Simulation summary

[DD-PBE0 on HSE06 geometries] ZrSiO4 in I41/amd, vacancy of O next to interstitial H, charge 0, spin 1/2, about Cs symmetry, nucleus: Zr with 7 O at 2.09 to 2.30 Å and 1 H at 2.36 Å, 3.76 Å from the atom with the most spin (remark: hardly checked against measurements for such a metal; this charge is never the stable one; the orbital term is left out, and may be large; the isotropic part lacks core polarization): b(⁹¹Zr) (axial hf coupling, A∥ = a + 2b) = 6.41 MHz
[optB88-vdW//rev-vdW-DF2] *SiH2F2 → *SiH2F + *F on the Si/Ti-terminated Ti5Si3(0001) facet (remark: the same calculation in rev-vdW-DF2 missed its lab check; the program warned about an electronic state; the barrier may be too low, as DFT didn't follow the whole path): reaction barrier measured from the adsorbed reactant = 0.29 eV, TS energy vs. gas-phase reactant = -1.98 eV
[PBE0-D3(BJ) on r²SCAN+rVV10 geometries] vitreous HfSiO4, reaction Si-O + HCl → Si-Cl + H-O of one molecule with one Si-O bond, at one 1.57 Å bond picked for a low transition state, with the attacked Si bonded to 4 O, and the leaving O to 1 Si and 1 Hf at an angle of 163° to the bond (remark: a learned potential made the glass; the molecule splits at another bond first; the attacked bond doesn't fully break): theoretical HOMO–LUMO gap of the product cell at Γ = 6.18 eV
[rev-vdW-DF2] reaction Co(iPr-dad)2* → Co(CH3CH(CH3)NCHCNCH(CH3)CH3)(iPr-dad)* + H* on Co/Si-terminated CoSi(100) precovered with 2.6 CH3 per nm², 1.56 nm² cell, iPr-dad: 1,4-diisopropyl-1,4-diazabutadiene: C–H distance in the transition state, breaking bond = 1.70 Å, ν‡ (magnitude of the imaginary frequency, fixed slab) = 612 1/cm, net charge on the adsorbate at the saddle point (Bader partitioning) = -0.18 e, ZPE difference between transition state and initial state = -0.13 eV